At the r2SCAN+rVV10//rev-vdW-DF2 level, the reaction Ir(CH2CHCH)(CO)3* → Ir(CO)3* + CH2CHCH* on Ir(111) (remark: this method puts whole depositions too far uphill) shows a reaction energy for separately adsorbed reactants and products of -0.59 eV.
According to rev-vdW-DF2 on r2SCAN+rVV10 geometries, one Br atom on ML h-BN (freestanding, no defects) (remark: barely checked against measurements) has a binding energy E$_{b}$ at the lowest-energy site (with respect to the isolated atom, positive for binding) of 0.59 eV and an energy relative to ½ Br2 (at its deepest site) of 0.65 eV.
At the r2SCAN ΔSCF level, a Ga atom (with a share of the trapped electrons; neighbours O at 1.87, 1.90 and 1.91 Å; nearest metal Ga at 2.49 Å; 4.19 Å from the defect) at interstitial H (charge -1; as a hydroxyl; nearest metals Zn at 2.3 Å, Ga at 2.4 Å, Ga at 2.4 Å, In at 2.8 Å and In at 3.2 Å) in amorphous InGaZnO_x (In/Ga/Zn molar ratio 1/3/2) (remark: not checked against measurements; a learned potential made the glass; metals trap two of the electrons, and in HSE06 such forms are almost never as stable as charge +1; includes a lasting rearrangement of the glass; without the cell's charged background, about 0.2 eV higher per unit of positive charge) shows a Ga 2p binding energy relative to the average for gallium in the defect-free film of -0.31 eV.
According to HSE06-D3//r2SCAN+rVV10, HBr/Si(100)-(2×1) with NH$_{2}$ and H on opposite ends of each dimer and every NH$_{2}$ on the same side of the row (molecular adsorbate, areal density 0.85 nm⁻²) (remark: not checked against measurements; at best metastable, as a reacted form is lower in r2SCAN+rVV10) has an E$_{slab}$+ads − E$_{slab}$ − E$_{ads}$,free of -0.32 eV.
At the ωB97M-V without VV10//ωB97X-D3(BJ) level, gaseous ZrCp2Cl2 (name: dichlorobis(cyclopentadienyl)zirconium) shows a molecular dipole moment of 4.72 D.
At the rev-vdW-DF2 level, cyclo[CCCHCHCH] adsorbed on Al/Ir-terminated IrAl(110) shows a minimum bond length from adsorbed-species carbon to surface aluminum of 2.09 angstrom, a minimum bond length from adsorbed-species carbon to surface iridium of 2.12 angstrom, a longest C–C bond in the adsorbed species of 1.52 angstrom and an internal C-H bond length of the adsorbate of 1.09 angstrom.
According to harmonic transition-state theory on rev-vdW-DF2, the reaction Ru(acac)3* → Ru(CH3C(O)CHC(CH2)O)(acac)2* + H* on Ru(0001) precovered with 3.8 NH per nm² (1.59 nm² cell, acac: acetylacetonate) (remark: this method missed its lab check on clean surfaces' barriers; may be too fast, as any rise to the separated fragments isn't counted) has a 200 °C forward rate constant, log10(k/s⁻¹) of 13.0, a 300 °C forward rate constant, log10(k/s⁻¹) of 13.1 and a 400 °C forward rate constant, log10(k/s⁻¹) of 13.1.
At the ωB97M-V//ωB97X-D3(BJ) level, the gas-phase dissociation dmap⁺ (rearranged) → (CH3)2NCH2CHO + CH3⁺ (parent molecule: 1-dimethylamino-2-propoxyl radical) (remark: not checked against measurements) shows a dissociation energy (T = 0 K) of 5.41 eV.
At the r2SCAN level, AlN [#186] (hexagonal wurtzite, uniaxial [0001] tension superimposed on a constant hydrostatic tensile preload of 2 GPa, other stresses relaxed, stress and strain zeroed after preloading) shows a transverse strain perpendicular to the loading direction and to [2$\bar{1}$$\bar{1}$0] at 15% tensile strain of -1.2 %, a transverse strain perpendicular to the loading direction and to [2$\bar{1}$$\bar{1}$0] at 16.2% tensile strain of -1.1 % and a transverse strain perpendicular to the loading direction and to [2$\bar{1}$$\bar{1}$0] at 17.5% tensile strain of -1.1 %.
At the transition-state theory on HSE06-D3(BJ)//r2SCAN+rVV10 level, the reaction SiMe3(NHSiMe3) → hmds* + H* (by N-H scission, opening one of the surface's Si-N bonds; SiMe3(NHSiMe3) = hexamethyldisilazane) on a-Si$_{3}$N$_{4}$ with 4.3 NH$_{2}$/nm² and 4.3 NH/nm² (A = 1.16 nm², P = 10 Pa) (remark: r2SCAN+rVV10 missed its lab check on sticking probabilities; its edge-sharing tetrahedra may be unusually reactive; one patch of a glass that a learned potential made; the saddle covers only part of the step; the slab has a lower form; with estimated vibrations) shows a decadic logarithm of the rate coefficient in s⁻¹ for reaction out of the adsorbed state at 250 °C of -9.6.
At the optB88-vdW//rev-vdW-DF2 level, the reaction SiC* → C* + Si* on Ni-terminated δ-Ni2Si(100) (axes b < a < c) (remark: the same calculation in rev-vdW-DF2 missed its lab check; the surface itself rearranges) shows a transition-state energy relative to the adsorbed reactant of 0.37 eV.
According to HSE06, a N interstitial defect (N$_{\mathrm{i}}$) in normal spinel MgAl$_{2}$O$_{4}$ (chemical potentials referenced to the elemental phases) (remark: a lower state may be missing; not checked against measurements) has a defect formation energy ΔH$_{D}$,q (q = -3, E$_{F}$ = E$_{V}$) of 21.54 eV.
At the ωB97M-V//ωB97X-D3(BJ) level, the unimolecular decomposition CrOCl$_{2}$⁻ → Cl + CrOCl⁻ in vacuum (remark: not checked against measurements) shows a dissociation energy (T = 0 K) of 4.66 eV.
According to r2SCAN ΔSCF, an O self-interstitial (O$_{\mathrm{i}}$) in α-Al$_{2}$O$_{3}$ (charge 0, atom: O with 4 Al at 1.84 to 2.05 Å, 3.2 Å from the defect) (remark: such values missed their lab check) has an O 1s XPS chemical shift relative to the defect-free host of -0.19 eV, an initial-state O 1s binding-energy shift with respect to the pristine crystal of -0.15 eV and a core-hole screening component of the oxygen 1s XPS chemical shift vs. the defect-free crystal of -0.04 eV.
According to PBEsol, S substituting for Ti at the coincidence interface of C54 TiSi2(001) with Ru(0001) (one solute atom per 0.79 nm², matched at 1:3 surface cells, rotated by 29.9°, Ru strained by 2% and 1.4%, with a the shortest axis and c the longest) (remark: not checked against measurements; an idealized interface, with no sites tried inside the Ru) has a lowest segregation energy, referenced to a substitutional site in bulk TiSi$_{2}$ (negative values favour segregation) of -1.48 eV.
At the B2GP-PLYP-D3(BJ)//ωB97X-D3(BJ) level, the gas-phase dissociative ionization e⁻ + InH2(iPr) → InH2⁺ + iPr + 2 e⁻ (remark: not checked against measurements) shows a 0 K thermochemical threshold energy of 8.94 eV.